First-principles data

At the r2SCAN-D4//ωB97X-D3(BJ) level, the gas-phase ion-pair formation e⁻ + MoO2Cl(NEtMe) → MoO2(NEtMe)⁺ + Cl⁻ + e⁻ (remark: not checked against measurements) shows a thermodynamic threshold energy at 0 K of 8.67 eV.